At the RPBE on r²SCAN+rVV10 geometries level, a short-circuited TaN(111)/Hf₀.₅Zr₀.₅O₂(001)/TaN(111) capacitor with a polar Pca2_1 film and Ta-terminated electrodes (8 cation planes thick, ordered alloy, rock-salt TaN strained to fit the film, abrupt single-domain model, polarization counted from cubic fluorite, with 1/2 N added for each outermost cation at its top interface) (remark: not checked against measurements; an electrode reconstructed) shows a shift in the average of the top and bottom electron barriers on switching the polarization from down to up of -0.39 eV and an excess energy of the P↑ state over the P↓ state of 0.54 J/m2.
At the RPBE on r²SCAN+rVV10 geometries level, a ferroelectric o-phase (Pca21) HfO₂ (111) layer between two grounded Ru (0001) contacts (6 cation planes thick, hcp Ru strained to fit the film, abrupt single-domain model, polarization counted from cubic fluorite, with 1/2 F added for each outermost cation at its top interface) (remark: not checked against measurements) shows a shift in the average of the top and bottom electron barriers on switching the polarization from down to up of -0.24 eV and an excess energy of the P↑ state over the P↓ state of -0.21 J/m2.
At the TASK on r²SCAN+rVV10 geometries level, a shorted capacitor of polar (Pca21) Hf0.5Zr0.5O2 (001) on Ti-ended TiN(111) and under Au(111) (8 cation planes thick, ordered alloy, rock-salt TiN and fcc Au strained to fit the film, abrupt single-domain model, polarization counted from cubic fluorite) (remark: not checked against measurements; an electrode reconstructed) shows a shift in the average of the top and bottom electron barriers on switching the polarization from down to up of 1.12 eV.
According to r²SCAN+rVV10, a short-circuited IrO₂(100)/Hf₀.₅Zr₀.₅O₂(001)/IrO₂(100) capacitor with a polar Pca2_1 film and O-terminated electrodes (8 cation planes thick, ordered alloy, rutile IrO2 strained to fit the film, abrupt single-domain model, polarization counted from cubic fluorite, with 1/2 O removed and 1/2 F added for each outermost cation at its top interface) (remark: not checked against measurements; an electrode reconstructed) has a shift in the average of the top and bottom electron barriers on switching the polarization from down to up of 0.58 eV, an excess energy of the P↑ state over the P↓ state of 0.35 J/m2 and a first-order offset voltage applied to the top electrode to make P_up and P_down equally stable of -0.52 V.
According to TASK on r²SCAN+rVV10 geometries, a short-circuited capacitor of wurtzite Al₀.₆₇Sc₀.₃₃N (0001) between a W(110) bottom electrode and an Al(111) top electrode (8 cation planes thick, ordered alloy with zigzag chains of the rarer cation, bcc W and fcc Al strained to fit the film, abrupt single-domain model) (remark: not checked against measurements; an electrode reconstructed) has a shift in the average of the top and bottom electron barriers on switching the polarization from down to up of -0.21 eV.
According to PBEsol on r²SCAN+rVV10 geometries, a ferroelectric o-phase (Pca21) Hf₀.₅Zr₀.₅O₂ (001) layer between two grounded Mo (110) contacts (8 cation planes thick, ordered alloy, bcc Mo strained to fit the film, abrupt single-domain model, polarization relative to cubic fluorite, Ta replacing the metal in the top electrode's first plane) (remark: not checked against measurements) has a shift in the average of the top and bottom electron barriers on switching the polarization from down to up of -0.02 eV and an excess energy of the P↑ state over the P↓ state of 0.31 J/m2.
According to TASK on r²SCAN+rVV10 geometries, the Ru(0001)/w-AlN(0001)/Ru(0001) junction in short circuit (8 cation planes thick, hcp Ru strained to fit the film, abrupt single-domain model, with 2/3 N added for each outermost cation at its top interface) (remark: not checked against measurements) has a shift in the average of the top and bottom electron barriers on switching the polarization from down to up of 0.64 eV.
At the LDA on r²SCAN+rVV10 geometries level, a shorted capacitor of tetragonal (P4mm) PbTiO3 (001) between Al(001) electrodes (16 cation planes thick, ending in TiO2 below and PbO above, fcc Al strained to fit the film, abrupt single-domain model) (remark: not checked against measurements; carriers spilled into the film in r2SCAN+rVV10, so barriers and fields reflect a pinned band edge, not the interface; an electrode reconstructed; sensitive to the k-mesh) shows a shift in the average of the top and bottom electron barriers on switching the polarization from down to up of 0.19 eV.
According to TASK on r²SCAN+rVV10 geometries, a shorted capacitor of polar (Pca21) Hf0.5Zr0.5O2 (001) between RuAl(110) electrodes (8 cation planes thick, ordered alloy, CsCl-type RuAl strained to fit the film, abrupt single-domain model, polarization counted from cubic fluorite, with 1/2 O added for each outermost cation at its top interface) (remark: not checked against measurements) has a shift in the average of the top and bottom electron barriers on switching the polarization from down to up of -0.09 eV.
At the LDA on r²SCAN+rVV10 geometries level, ferroelectric t-BaTiO₃(001) (P4mm) between (001)-oriented platinum plates with no voltage across them (17 cation planes, BaO termination, platinum (fcc) strained to fit the film, abrupt single-domain model, lead replacing every outermost cation at the top interface) (remark: not checked against measurements) shows a shift in the average of the top and bottom electron barriers on switching the polarization from down to up of -0.33 eV and an excess energy of the P↑ state over the P↓ state of 0.27 J/m2.
According to TASK on r²SCAN+rVV10 geometries, a shorted capacitor of polar (Pca21) Hf0.5Zr0.5O2 (001) between W(110) electrodes (8 cation planes thick, ordered alloy, bcc W strained to fit the film, abrupt single-domain model, polarization counted from cubic fluorite, with Sr in place of all the outermost cations and 1 O removed for each outermost cation at its top interface) (remark: not checked against measurements) has a shift in the average of the top and bottom electron barriers on switching the polarization from down to up of 0.70 eV.
At the r²SCAN+rVV10 level, a shorted capacitor of tetragonal (P4mm) PbZr0.5Ti0.5O3 (001) between Ir-ended IrAl(001) electrodes (16 cation planes thick, ending in (Zr,Ti)O2 below and PbO above, ordered alloy, CsCl-type IrAl strained to fit the film, abrupt single-domain model) (remark: not checked against measurements; the electrode is strained by up to 5.7%; sensitive to the k-mesh; carriers spilled into the film in r2SCAN+rVV10, so barriers and fields reflect a pinned band edge, not the interface) shows a shift in the average of the top and bottom electron barriers on switching the polarization from down to up of 0.73 eV.